DFT results

formula & space group & method & result \\
\hline
monoclinic Mn8Os2SiGe & C2/m & r2SCAN & density 9.327 g/cm³; mean distance to the nearest neighbour 2.625 Å; lattice constant a 7.848 Å; lattice constant b 7.797 Å; lattice constant c 5.706 Å; β of the conventional cell 110.1 ° \\
trigonal Sr3Al3Si2NbO14 & P321 & r2SCAN & density 4.044 g/cm³; mean distance to the nearest neighbour 1.810 Å; lattice constant a 8.234 Å; lattice constant c 5.013 Å; mean distance from Si to its 4 nearest neighbours 1.633 Å \\
tetragonal lithium selenate & P4122 & PBEsol & density 3.815 g/cm³; mean distance to the nearest neighbour 1.819 Å; lattice constant a 5.875 Å; lattice constant c 7.912 Å; mean distance from Se to its 6 nearest neighbours 1.839 Å \\
monoclinic Sr6Si2SO & C2/m & PBEsol & density 3.637 g/cm³; mean distance to the nearest neighbour 2.696 Å; lattice constant a 12.72 Å; lattice constant b 7.335 Å; lattice constant c 7.399 Å; β of the conventional cell 123.6 ° \\
Ga2Al2PSb3 & Pmm2 & r2SCAN & density 4.573 g/cm³; mean distance to the nearest neighbour 2.519 Å; lattice constant a 4.235 Å; lattice constant b 8.480 Å; lattice constant c 5.961 Å; mean distance from Sb to its 4 nearest neighbours 2.648 Å \\
monoclinic Cd2Zn2TeS3 & Cm & PBEsol & density 5.008 g/cm³; mean distance to the nearest neighbour 2.436 Å; lattice constant a 27.80 Å; lattice constant b 4.066 Å; lattice constant c 7.023 Å; β of the conventional cell 104.6 ° \\
rhombohedral Pd4AsN7 & R3 & r2SCAN & density 6.820 g/cm³; mean distance to the nearest neighbour 1.611 Å; lattice constant a 7.456 Å; lattice constant c 9.083 Å; mean distance from N to its nearest neighbour 1.275 Å; mean distance from As to its nearest neighbour 1.753 Å \\
tetragonal Ca4AgAu3Pb8 & I-42m & r2SCAN & density 9.862 g/cm³; mean distance to the nearest neighbour 3.108 Å; lattice constant a 6.688 Å; lattice constant c 18.95 Å; mean distance from Ag to its 12 nearest neighbours 3.172 Å; mean distance from Au to its 12 nearest neighbours 3.161 Å \\
orthorhombic ScMnFeCoC & Pmmm & PBEsol & density 6.830 g/cm³; mean distance to the nearest neighbour 2.060 Å; mean distance from Co to its 2 nearest neighbours 1.905 Å; mean distance from Fe to its 2 nearest neighbours 1.902 Å \\
Y2GaSnGe & Cm & r2SCAN & density 6.190 g/cm³; mean distance to the nearest neighbour 2.836 Å; mean distance from Ge to its 9 nearest neighbours 2.977 Å; mean distance from Sn to its 9 nearest neighbours 3.048 Å \\
tetragonal Ti2AgAu3Ga2 & P4mm & r2SCAN & density 11.47 g/cm³; mean distance to the nearest neighbour 2.804 Å; lattice constant a 4.292 Å; lattice constant c 7.341 Å; mean distance from Au to its 12 nearest neighbours 2.892 Å; mean distance from Ag to its 12 nearest neighbours 2.902 Å \\
tetragonal Ta7W & P-4m2 & r2SCAN & density 16.52 g/cm³; mean distance to the nearest neighbour 2.700 Å; lattice constant a 5.287 Å; lattice constant c 5.217 Å; mean distance from W to its 12 nearest neighbours 3.031 Å; mean distance from Ta to its 12 nearest neighbours 3.003 Å \\